Compound & Symmetry & Case & Functional & V/N [A^3/atom] \\
\hline
Nb3W4Mo intermetallic & Cmm2 & +1% biaxial strain in the (001) plane & PET-OMat-S (machine-learned potential) & 17.0 \\